Computed values

[rev-vdW-DF2] dissociation of adsorbed BH₃ into adsorbed BH₂ and H on Cl-precovered Mo(321) (7.2 Cl atoms per nm²), 1.11 nm² of surface per periodic cell (remark: the layer rearranges into a higher form than its reference, and a lower one may exist): B–H distance in the transition state, breaking bond = 1.71 Å, abs(ν_imag) at the TS, rigid slab = 429 cm-1, net atomic Bader charges summed over the adsorbate in the transition state = -0.86 e